Calculations on the Ti-Ti pair (Ti on Co's site) in Co in Fm-3m (108-site supercell, 4.29 Å apart, on lattice sites 4.30 Å apart, sharing 2 host neighbours, parallel moments) with r²SCAN (remark: this method missed its lab check on indium's pairs in Cu and Ag; r2SCAN overstates cobalt's moment) yield an E_bind (> 0 attractive, < 0 repulsive) of -0.022 eV.
Calculations on the complex of two manganese atoms replacing two ruthenium atoms in ruthenium metal in No. 194 (96-site supercell, 5.05 Å apart, on lattice sites 5.06 Å apart, sharing 1 host neighbour, antiparallel moments) with r²SCAN (remark: this method missed its lab check on indium's pairs in Cu and Ag; the functionals find different magnetic states; this functional magnetizes the host in some of these cells, perhaps spuriously) yield an E_bind (> 0 attractive, < 0 repulsive) of 0.053 eV.